gallium arsenide (GaAs), complex of substitutional boron on the gallium site and a gallium-site vacancy, charge 0, spin 3/2, about Cs symmetry, nucleus: As with 1 B at 2.13 Å and 2 Ga at 2.49 to 2.50 Å, with the most spin
functional: r2SCAN on HSE06 geometries
remark: the ground state is unsure
quadrupole coupling eQVzz/h of ⁷⁵As: 56.4 MHz
net spin on the atom (in its Voronoi cell): 0.532 electrons